Relaxed structures from a DFT study of these cases:
- interstitial O in ZrC (Fm-3m); O takes a site of C and pushes that atom out
- a neutral C vacancy in ZrC (Fm-3m)
- O trapped at a vacancy of C in ZrC (Fm-3m)
- a neutral Zr vacancy in ZrC (Fm-3m); reconstructed, with host C displaced off the lattice sites
- O trapped at a vacancy of Zr in ZrC (Fm-3m)
- O migration by the interstitial mechanism in ZrC (Fm-3m); at rest O takes a site of C and pushes that atom out

They can include metastable forms, forms that only their symmetry keeps from distorting, and reference structures, such as a clean host or a free molecule. Many lattices were held, and may come from another functional. Learned potentials proposed many of the starting structures, and made any amorphous part.

A supercell (64 C, 1 O and 64 Zr atoms), relaxed in r2SCAN:
129
Lattice="0 9.4237 9.4237 9.4237 0 9.4237 9.4237 9.4237 0" pbc="T T T"
O 2.31 2.379 2.402
C 4.695 4.684 2.352
Zr 7.072 4.715 2.359
Zr 9.373 7.02 2.373
C 7.051 7.056 2.355
C 9.336 9.429 2.383
Zr 11.479 9.317 2.655
C 4.687 2.343 4.679
C 2.349 4.701 4.706
Zr 4.711 4.709 4.714
C 7.06 4.699 4.709
Zr 9.414 4.695 4.724
Zr 7.059 7.048 4.713
C 9.403 7.048 4.734
Zr 2.352 7.064 4.711
C 4.705 7.057 4.701
C 7.057 9.424 4.707
C 9.422 11.788 4.713
Zr 11.761 7.021 4.762
Zr 9.357 9.421 4.779
C 11.752 9.426 4.798
Zr 14.105 9.425 4.771
Zr 11.767 11.798 4.782
Zr 4.722 7.037 7.037
C 4.732 9.422 6.984
Zr 7.124 9.422 7.012
C 14.138 9.425 7.046
C 7.069 2.349 7.067
C 4.713 4.703 7.061
Zr 7.072 4.697 7.066
C 9.426 4.7 7.076
Zr 11.78 4.715 7.067
Zr 9.425 7.049 7.078
Zr 0.007 7.079 7.078
C 2.364 7.082 7.087
C 7.08 7.053 7.056
C 11.78 7.055 7.084
Zr 14.138 7.063 7.074
C 9.429 9.423 7.079
Zr 11.778 9.424 7.109
Zr 16.487 9.423 7.071
C 7.082 11.794 7.053
Zr 9.426 11.797 7.078
C 11.782 11.789 7.059
Zr 14.138 11.785 7.08
C 9.429 14.144 7.072
Zr 11.778 14.138 7.075
Zr 4.994 9.417 9.14
C 9.457 2.343 9.449
Zr 4.716 4.709 9.418
C 7.074 4.702 9.422
Zr 9.426 4.707 9.427
C 11.781 4.681 9.438
Zr 7.099 7.039 9.413
C 4.739 7.058 9.397
C 9.434 7.055 9.431
Zr 11.784 7.074 9.431
C 14.138 7.068 9.421
Zr 16.484 7.062 9.42
C 7.151 9.421 9.404
Zr 9.456 9.425 9.424
C 11.79 9.421 9.437
Zr 14.133 9.424 9.426
C 16.513 9.425 9.421
C 4.743 11.81 9.393
Zr 7.105 11.811 9.405
C 9.434 11.788 9.426
Zr 11.783 11.783 9.434
C 14.14 11.782 9.42
Zr 16.479 11.783 9.421
C 7.076 14.144 9.418
Zr 9.424 14.137 9.423
C 11.782 14.155 9.429
Zr 11.788 16.446 9.438
C 9.438 16.503 9.436
Zr 18.788 9.422 9.454
C 2.535 9.458 9.664
C 3.524 9.51 10.613
C 4.473 9.466 11.603
C 9.43 4.702 11.786
Zr 11.772 4.756 11.792
C 11.773 7.042 11.785
C 7.049 7.083 11.772
Zr 9.426 7.064 11.784
Zr 14.13 7.072 11.777
Zr 7.137 9.422 11.755
C 9.397 9.421 11.787
Zr 11.781 9.427 11.78
C 14.122 9.423 11.77
Zr 16.451 9.42 11.781
Zr 4.768 11.844 11.761
C 7.026 11.77 11.77
Zr 9.434 11.785 11.783
C 11.774 11.781 11.786
Zr 14.125 11.78 11.774
C 16.501 11.791 11.778
Zr 18.777 11.793 11.792
C 9.41 14.125 11.786
Zr 11.769 14.124 11.788
Zr 16.482 14.136 11.78
C 14.131 14.158 11.779
Zr 14.116 16.447 11.765
C 11.735 16.492 11.824
Zr 7.055 7.08 14.126
C 9.42 7.072 14.139
C 7.037 9.423 14.107
Zr 9.424 9.422 14.136
Zr 14.136 9.423 14.104
Zr 7.063 11.768 14.134
C 9.418 11.771 14.142
Zr 11.776 11.784 14.126
C 14.133 11.791 14.126
Zr 16.481 11.795 14.132
C 11.773 14.125 14.148
Zr 14.134 14.137 14.133
C 16.487 14.143 14.129
Zr 18.841 14.146 14.141
C 14.124 16.503 14.121
C 11.772 9.421 14.162
Zr 11.804 9.419 16.422
C 9.454 9.425 16.523
Zr 9.428 11.766 16.498
C 11.79 11.77 16.536
Zr 14.154 11.809 16.453
C 14.141 14.144 16.482
Zr 16.497 14.15 16.484
C 16.493 16.499 16.489
Zr 11.805 11.842 18.794
Zr 14.147 14.145 18.839

A supercell (64 C, 1 O and 64 Zr atoms), relaxed in r2SCAN:
129
Lattice="0 9.4237 9.4237 9.4237 0 9.4237 9.4237 9.4237 0" pbc="T T T"
Zr 11.458 9.342 2.348
O 2.273 2.393 2.356
C 4.702 4.685 2.355
Zr 9.361 7.026 2.355
Zr 4.712 7.069 2.358
C 7.053 7.056 2.356
C 9.29 9.438 2.36
C 4.704 2.345 4.684
C 2.356 4.691 4.699
Zr 4.715 4.714 4.722
C 7.068 4.706 4.715
Zr 9.425 4.71 4.72
Zr 2.366 7.065 4.723
C 4.711 7.062 4.718
Zr 7.058 7.061 4.722
C 9.406 7.061 4.718
Zr 11.762 7.062 4.714
Zr 4.71 9.423 4.72
C 7.05 9.424 4.723
Zr 9.374 9.421 4.736
C 11.735 9.432 4.709
C 9.422 11.782 4.703
Zr 11.765 11.778 4.747
Zr 9.424 14.134 4.716
Zr 14.14 9.427 4.767
C 14.135 9.423 7.049
C 11.781 11.779 7.037
Zr 4.714 2.362 7.073
C 7.067 2.357 7.064
Zr 9.422 2.359 7.066
Zr 2.357 4.712 7.071
C 4.711 4.71 7.068
Zr 7.069 4.712 7.071
C 9.425 4.71 7.07
C 2.358 7.065 7.073
Zr 4.712 7.062 7.07
C 7.067 7.065 7.074
Zr 9.425 7.062 7.069
C 11.781 7.065 7.064
Zr 2.353 9.42 7.07
C 4.713 9.424 7.088
Zr 7.068 9.423 7.074
C 9.426 9.423 7.067
Zr 11.78 9.422 7.065
C 7.067 11.78 7.072
Zr 9.424 11.783 7.07
Zr 7.067 14.134 7.067
C 9.425 14.133 7.066
Zr 9.423 16.484 7.067
Zr 7.051 2.362 9.414
C 9.423 2.359 9.435
Zr 4.711 4.712 9.418
C 7.068 4.715 9.422
Zr 9.424 4.711 9.42
C 11.781 4.692 9.437
C 4.712 7.082 9.439
Zr 7.087 7.067 9.423
C 9.443 7.061 9.42
Zr 11.79 7.065 9.416
C 14.135 7.061 9.418
C 2.312 9.433 9.43
Zr 4.71 9.424 9.37
C 7.111 9.423 9.414
Zr 9.471 9.423 9.4
C 11.796 9.421 9.411
Zr 14.135 9.424 9.416
C 16.474 9.424 9.415
Zr 18.795 9.419 9.395
Zr 7.093 11.778 9.418
C 9.44 11.782 9.417
Zr 11.79 11.786 9.42
C 14.137 11.785 9.416
C 7.068 14.13 9.42
Zr 9.423 14.132 9.417
C 11.781 14.14 9.421
C 9.406 16.484 9.419
Zr 11.76 16.484 9.419
C 4.705 11.769 9.451
Zr 7.066 4.716 11.78
C 9.436 4.698 11.78
Zr 11.778 4.747 11.782
Zr 9.47 7.049 11.781
C 11.797 7.035 11.779
C 7.115 7.053 11.78
C 5.316 9.362 11.778
Zr 7.371 9.413 11.783
C 9.563 9.419 11.779
Zr 11.823 9.428 11.781
C 14.137 9.422 11.781
Zr 16.439 9.423 11.779
C 4.086 9.567 11.785
C 7.078 11.783 11.78
Zr 9.476 11.8 11.781
C 11.796 11.79 11.78
Zr 14.129 11.787 11.779
C 16.491 11.791 11.781
Zr 18.76 11.792 11.777
Zr 4.807 11.861 11.784
Zr 7.079 14.138 11.782
C 9.424 14.135 11.78
Zr 11.776 14.132 11.779
C 14.14 14.157 11.781
Zr 14.139 16.429 11.778
C 11.743 16.515 11.78
Zr 7.086 7.066 14.138
C 9.442 7.061 14.141
C 7.11 9.422 14.147
C 11.797 9.421 14.149
Zr 7.096 11.779 14.146
C 9.44 11.782 14.143
Zr 11.789 11.785 14.14
C 14.137 11.786 14.145
Zr 16.475 11.786 14.144
C 11.781 14.14 14.14
Zr 14.135 14.136 14.142
C 16.491 14.138 14.137
C 14.134 16.506 14.121
Zr 9.471 9.423 14.162
Zr 7.069 9.423 16.485
C 9.426 9.423 16.494
C 11.782 11.78 16.523
Zr 14.135 11.783 16.488
Zr 11.78 14.135 16.489
C 14.134 14.134 16.492
Zr 14.135 16.486 16.491
C 16.491 16.488 16.486
Zr 11.761 11.776 18.813
Zr 14.137 14.135 18.842
Zr 16.48 16.482 18.838

A supercell (63 C, 1 O and 64 Zr atoms), relaxed in r2SCAN:
128
Lattice="0 9.4237 9.4237 9.4237 0 9.4237 9.4237 9.4237 0" pbc="T T T"
Zr -0.001 -0.001 0
Zr 4.711 4.71 0.001
Zr 7.067 7.067 0
O 2.355 2.355 2.356
C 4.697 4.696 2.356
C 7.068 7.067 2.356
C 9.438 9.438 2.356
Zr 4.711 0 4.711
C 4.697 2.355 4.697
Zr 0.001 4.71 4.711
C 2.356 4.696 4.697
Zr 4.712 4.712 4.712
C 7.067 4.71 4.71
Zr 9.424 4.711 4.712
C 4.71 7.067 4.71
Zr 7.068 7.068 4.712
C 9.424 7.067 4.711
Zr 4.712 9.423 4.712
C 7.068 9.424 4.711
Zr 9.424 9.424 4.711
C 11.779 9.437 4.698
C 9.438 11.779 4.698
Zr 11.781 11.78 4.76
C 11.779 11.778 7.045
Zr 7.067 -0.001 7.067
C 7.067 2.355 7.068
C 4.71 4.71 7.067
Zr 7.068 4.711 7.068
C 9.424 4.711 7.068
Zr 0 7.067 7.067
C 2.356 7.067 7.068
Zr 4.712 7.068 7.068
C 7.068 7.067 7.068
Zr 9.424 7.067 7.068
C 11.779 7.067 7.068
Zr 14.134 7.067 7.067
C 4.711 9.424 7.068
Zr 7.068 9.424 7.068
C 9.425 9.424 7.068
Zr 11.78 9.422 7.073
C 14.134 9.424 7.067
C 7.068 11.779 7.068
Zr 9.422 11.78 7.073
Zr 14.138 11.78 7.073
Zr 7.067 14.134 7.067
C 9.424 14.134 7.067
Zr 11.78 14.138 7.073
C 9.438 2.355 9.438
Zr 4.712 4.711 9.424
C 7.068 4.711 9.424
Zr 9.424 4.711 9.424
C 11.779 4.697 9.438
C 4.711 7.067 9.424
Zr 7.068 7.067 9.424
C 9.425 7.067 9.425
Zr 11.78 7.073 9.422
C 14.134 7.067 9.424
C 2.356 9.438 9.438
Zr 4.711 9.424 9.424
C 7.068 9.424 9.425
Zr 9.424 9.424 9.424
C 11.779 9.421 9.422
Zr 14.135 9.423 9.424
C 16.492 9.424 9.425
C 4.698 11.779 9.438
Zr 7.073 11.78 9.422
C 9.422 11.779 9.422
Zr 11.78 11.78 9.429
C 14.137 11.779 9.422
Zr 16.486 11.778 9.421
C 7.067 14.134 9.424
Zr 9.423 14.135 9.424
C 11.779 14.136 9.422
C 9.425 16.491 9.425
Zr 11.779 16.485 9.421
C 9.438 4.697 11.78
Zr 11.78 4.76 11.781
C 11.778 7.044 11.779
C 7.068 7.067 11.78
Zr 9.422 7.073 11.78
Zr 14.138 7.073 11.78
C 4.698 9.437 11.78
Zr 7.073 9.422 11.78
C 9.422 9.421 11.779
Zr 11.78 9.428 11.78
C 14.137 9.422 11.78
Zr 16.486 9.42 11.779
Zr 4.761 11.78 11.781
C 7.044 11.778 11.779
Zr 9.428 11.78 11.78
C 11.779 11.779 11.78
Zr 14.13 11.778 11.779
C 16.514 11.78 11.78
Zr 18.799 11.778 11.778
Zr 7.073 14.138 11.78
C 9.422 14.136 11.78
Zr 11.779 14.13 11.779
C 14.137 14.136 11.78
Zr 16.486 14.136 11.779
Zr 9.421 16.485 11.779
C 11.78 16.514 11.78
Zr 14.136 16.485 11.779
Zr 11.778 18.798 11.778
Zr 7.067 7.067 14.135
C 9.424 7.067 14.135
Zr 11.78 7.073 14.138
C 7.067 9.424 14.135
Zr 9.423 9.423 14.135
C 11.779 9.422 14.137
Zr 7.073 11.78 14.138
C 9.422 11.779 14.137
Zr 11.779 11.778 14.13
C 14.137 11.779 14.137
Zr 16.486 11.778 14.137
C 11.78 14.137 14.137
Zr 14.135 14.134 14.135
C 16.491 14.134 14.134
Zr 11.779 16.485 14.137
C 14.134 16.491 14.134
C 9.425 9.424 16.492
Zr 11.779 9.42 16.486
Zr 9.421 11.778 16.486
C 11.78 11.78 16.515
Zr 14.136 11.778 16.486
Zr 11.779 14.136 16.486
C 14.134 14.134 16.492
C 16.491 16.491 16.491
Zr 11.778 11.778 18.799

A supercell (64 C, 1 O and 63 Zr atoms), relaxed in r2SCAN:
128
Lattice="0 9.4237 9.4237 9.4237 0 9.4237 9.4237 9.4237 0" pbc="T T T"
Zr 2.512 2.513 0.011
Zr 6.911 6.912 0.003
C 0.9 0.901 0.077
C 8.523 8.524 0.086
C 2.368 2.369 2.379
Zr 4.737 2.373 2.381
Zr 2.372 4.738 2.381
C 4.711 4.712 2.374
Zr 7.052 4.688 2.379
Zr 4.687 7.053 2.379
C 7.053 7.055 2.379
Zr 4.721 0.001 4.721
C 4.724 2.357 4.727
Zr 7.067 2.356 4.71
Zr 0 4.722 4.721
C 2.356 4.725 4.727
Zr 4.712 4.713 4.736
C 7.067 4.701 4.728
Zr 9.422 4.704 4.722
C 4.7 7.068 4.728
Zr 7.064 7.064 4.729
C 9.418 7.07 4.707
Zr 11.768 7.079 4.711
Zr 4.702 9.423 4.722
C 7.069 9.419 4.707
C 11.776 9.429 4.705
Zr 7.078 11.769 4.711
C 9.428 11.777 4.705
Zr 11.784 11.785 4.73
Zr 9.424 9.425 4.82
C 9.425 9.426 7.044
C 7.113 2.31 7.094
C 4.711 4.712 7.083
Zr 7.073 4.705 7.08
C 9.427 4.668 7.083
C 2.309 7.114 7.094
Zr 4.704 7.074 7.08
C 7.058 7.059 7.079
Zr 9.419 7.063 7.074
C 11.776 7.071 7.061
C 4.667 9.428 7.083
Zr 7.062 9.42 7.074
Zr 11.784 9.429 7.076
C 14.178 9.42 7.082
C 7.07 11.777 7.062
Zr 9.428 11.785 7.076
C 11.788 11.789 7.08
Zr 14.142 11.773 7.079
Zr 11.772 14.143 7.079
C 9.419 14.179 7.082
C 7.093 4.665 9.427
C 11.778 4.734 9.424
Zr 14.135 4.712 9.423
Zr 9.439 4.782 9.417
C 9.419 7.04 9.424
C 4.664 7.095 9.427
Zr 7.062 7.063 9.425
Zr 11.767 7.079 9.425
C 14.113 7.069 9.425
Zr 4.781 9.44 9.418
C 7.039 9.42 9.424
Zr 9.422 9.423 9.422
C 11.807 9.429 9.425
Zr 14.064 9.408 9.419
C 4.733 11.779 9.424
Zr 7.078 11.768 9.425
C 9.428 11.808 9.425
Zr 11.783 11.784 9.425
C 14.182 11.753 9.427
Zr 16.489 11.782 9.439
C 7.068 14.114 9.425
Zr 9.407 14.065 9.419
Zr 14.135 14.136 9.426
C 11.752 14.183 9.427
Zr 11.781 16.49 9.439
C 9.544 2.005 9.453
C 16.843 9.304 9.453
C 2.004 9.545 9.453
C 9.303 16.844 9.454
Zr 9.456 2.452 11.827
Zr 7.063 4.713 11.774
C 9.43 4.66 11.782
Zr 4.712 7.064 11.774
C 7.061 7.062 11.772
Zr 9.417 7.08 11.773
C 11.772 7.075 11.788
C 4.659 9.431 11.782
Zr 7.079 9.418 11.773
C 9.424 9.425 11.773
Zr 11.766 9.428 11.775
C 14.188 9.417 11.779
Zr 16.398 9.393 11.826
Zr 2.451 9.457 11.827
C 16.537 11.732 11.757
C 7.074 11.773 11.788
Zr 9.427 11.767 11.775
C 11.784 11.785 11.774
Zr 14.134 11.784 11.774
Zr 11.783 14.135 11.774
C 14.135 14.136 11.773
C 9.416 14.189 11.779
Zr 9.392 16.399 11.826
C 11.731 16.538 11.757
Zr 11.778 7.068 14.134
Zr 9.422 9.423 14.073
Zr 11.791 11.791 14.118
C 14.139 11.78 14.128
C 11.779 14.14 14.128
Zr 14.134 14.135 14.126
C 16.491 14.132 14.129
C 14.131 16.492 14.129
Zr 16.477 16.478 14.117
C 9.42 7.073 14.151
C 7.072 9.421 14.151
C 11.775 9.428 14.151
C 9.427 11.776 14.151
O 9.422 9.423 16.284
Zr 9.4 7.065 16.435
Zr 7.064 9.401 16.435
Zr 11.783 9.444 16.435
Zr 9.444 11.784 16.435
C 11.775 11.776 16.479
Zr 14.151 11.785 16.474
C 14.134 14.135 16.481
Zr 16.486 14.118 16.473
Zr 11.784 14.152 16.474
Zr 14.117 16.487 16.473
C 16.495 16.496 16.479

A supercell (64 C, 1 O and 63 Zr atoms), relaxed in r2SCAN:
128
Lattice="0 9.4237 9.4237 9.4237 0 9.4237 9.4237 9.4237 0" pbc="T T T"
Zr 4.711 4.711 0.003
C 2.33 2.33 2.352
Zr 4.717 2.358 2.362
Zr 2.357 4.717 2.362
C 4.711 4.711 2.36
Zr 7.066 4.707 2.361
Zr 4.707 7.066 2.361
C 7.09 7.09 2.353
Zr 9.416 7.074 2.389
Zr 7.074 9.416 2.389
Zr 11.772 9.432 2.391
Zr 9.432 11.772 2.391
O 9.423 9.424 2.571
Zr 2.364 2.364 4.725
C 4.71 2.354 4.714
C 2.354 4.71 4.714
Zr 4.712 4.712 4.715
C 7.068 4.713 4.715
Zr 9.423 4.721 4.704
C 4.713 7.068 4.715
Zr 7.06 7.06 4.723
C 9.421 7.071 4.7
Zr 11.781 7.064 4.717
Zr 4.72 9.423 4.704
C 7.071 9.422 4.7
C 11.776 9.424 4.7
Zr 14.123 9.422 4.705
Zr 7.064 11.781 4.717
C 9.423 11.776 4.7
Zr 9.422 14.123 4.705
Zr 9.423 9.424 4.777
Zr 9.437 2.44 7.049
Zr 2.439 9.437 7.049
Zr 16.403 9.409 7.05
Zr 9.409 16.403 7.05
C 7.099 2.324 7.079
C 4.711 4.711 7.076
Zr 7.061 4.713 7.075
C 9.429 4.656 7.076
C 2.324 7.099 7.079
Zr 4.713 7.061 7.075
C 7.065 7.065 7.074
Zr 9.421 7.077 7.076
C 11.778 7.067 7.068
C 4.655 9.429 7.076
Zr 7.077 9.421 7.076
C 9.422 9.423 7.08
Zr 11.769 9.426 7.079
C 14.19 9.418 7.073
C 7.067 11.779 7.068
Zr 9.426 11.769 7.079
C 11.781 11.781 7.074
Zr 14.132 11.785 7.075
Zr 11.785 14.132 7.075
C 9.418 14.19 7.073
C 9.492 1.975 9.384
Zr 7.078 2.344 9.411
C 7.093 4.68 9.422
C 11.778 4.703 9.425
Zr 9.434 4.756 9.429
C 9.425 7.038 9.425
Zr 2.344 7.078 9.411
C 4.68 7.093 9.422
Zr 7.064 7.064 9.424
Zr 11.774 7.072 9.425
C 14.143 7.068 9.425
Zr 4.756 9.434 9.429
C 7.037 9.426 9.425
Zr 9.424 9.424 9.426
C 11.809 9.42 9.424
Zr 14.09 9.411 9.431
C 16.87 9.354 9.38
C 1.974 9.492 9.384
C 4.703 11.778 9.425
Zr 7.072 11.774 9.425
C 9.42 11.809 9.424
Zr 11.782 11.782 9.425
C 14.165 11.754 9.422
C 7.068 14.143 9.425
Zr 9.411 14.09 9.431
Zr 14.134 14.134 9.425
C 11.754 14.166 9.422
C 9.354 16.871 9.38
Zr 7.072 4.705 11.771
C 9.425 4.665 11.766
Zr 4.705 7.072 11.771
C 7.06 7.06 11.773
Zr 9.421 7.057 11.769
C 11.781 7.063 11.78
C 4.665 9.425 11.766
Zr 7.056 9.421 11.769
C 9.421 9.421 11.8
Zr 11.789 9.425 11.771
C 14.18 9.42 11.766
C 16.526 11.742 11.764
C 7.063 11.781 11.78
Zr 9.425 11.79 11.771
C 11.784 11.784 11.772
Zr 14.141 11.774 11.771
Zr 11.774 14.141 11.771
C 14.134 14.135 11.769
C 9.42 14.181 11.766
C 11.742 16.526 11.763
Zr 9.422 9.422 14.011
Zr 7.068 7.068 14.13
C 9.421 7.079 14.146
Zr 11.77 7.076 14.139
C 7.079 9.422 14.146
C 11.77 9.425 14.143
Zr 7.076 11.77 14.139
C 9.424 11.77 14.143
Zr 11.775 11.776 14.13
C 14.141 11.778 14.128
C 11.778 14.142 14.128
Zr 14.133 14.134 14.122
C 16.492 14.127 14.129
C 14.127 16.492 14.129
C 11.77 11.77 16.485
Zr 14.147 11.79 16.484
Zr 11.79 14.147 16.484
C 14.135 14.135 16.485
Zr 16.478 14.121 16.483
Zr 14.121 16.478 16.483
C 16.5 16.5 16.485
C 9.98 9.981 18.692
C 18.289 18.289 18.691
Zr 11.826 11.826 18.843
Zr 16.444 16.444 18.839
